First-principles data

At the HSEsol level, the (110) surface plane of tetragonal Fe3PtNi2 (space group P4/mmm) (7.3 Å thick film) (remark: doubtful) shows a spin polarization near the Fermi level of -16.38 %.
At the HSE06 level, the (10-10) surface plane of hexagonal Ta2Mn3Si (space group P63/mmc) (12.5 Å thick film) (remark: doubtful: the cells may be in different spin or electronic states, so their differences needn't come from the stated change) shows a spin polarization near the Fermi level of -7.84 %.
According to PBEsol, Co substituting for Cu in Pd7Cu (space group Fm-3m) (1 in 4) has a spin polarization near the Fermi level of -15.65 % and a maximum local spin moment of 2.250 μB.
At the r2SCAN level, In_{Fe} in cubic FeIr3 (space group Pm-3m) (1-in-8 replacement) shows a spin polarization near the Fermi level of 19.27 %.
According to PBEsol, YPt2Ni3 (space group P6/mmm) (remark: doubtful) has a spin polarization near the Fermi level of -8.52 % and a maximum local spin moment of 0.162 μB.
According to MVS, neutral Cu_{i} in rhombohedral TiGaF6 (space group R-3) (periodic cell with 32 atoms) has a spin polarization near the Fermi level of 99.91 %, a M_tot per cell of 3 μB and a maximum local spin moment of 0.845 μB.
At the PBEsol level, the (110) surface of Ru4FeGa5 (space group P4/mmm) (4.2 Å film) (remark: doubtful) shows a spin polarization near the Fermi level of 0.75 %.
According to r2SCAN, tetragonal Sc4AgCu (space group P4/mmm) has a spin polarization near the Fermi level of 14.19 % and a maximum local spin moment of 0.544 μB.
At the PBEsol level, Mg_{Sn} in hexagonal EuCdSn (space group P63mc) (1-in-12 replacement) shows a spin polarization near the Fermi level of 91.59 %, a M_tot per cell of 83.63 μB and a maximum local spin moment of 6.855 μB.
According to r2SCAN, neutral Mo_{Pt} in monoclinic Mo3Co2PtAl2 (space group Pm) (periodic cell with 32 atoms) has a spin polarization near the Fermi level of -15.25 % and a maximum local spin moment of 1.970 μB.
According to HSE06, a slab model of the (110) surface of MnAu8Cu2 (around 8 Å in thickness, indices relative to the ordered structure's axes, outermost Au exchanged for Hg) (remark: doubtful) has a spin polarization near the Fermi level of 9.58 %.
According to r2SCAN+rVV10, H substituting for O (site 1 of 3) in Sr3Fe2O7 (space group I4/mmm) (1 in 28) (remark: doubtful) has a spin polarization near the Fermi level of 31.68 %.